DFT results

Experiment gives Sn (I41/amd) a shear modulus of 17.2 GPa. Experiment gives Sn (tetragonal, I41/amd) a Young's modulus of 49.9 GPa.
Task: estimate the PET-OMAD-S (machine-learned potential) result for body-centered tetragonal tin [I4/mmm].
Answer: Hill shear modulus 7.94 GPa, Young's modulus (Voigt–Reuss–Hill average) 22.68 GPa, stiffness matrix element C11 67.59 GPa, stiffness matrix element C12 53.19 GPa, stiffness matrix element C13 49.13 GPa and stiffness matrix element C33 51.51 GPa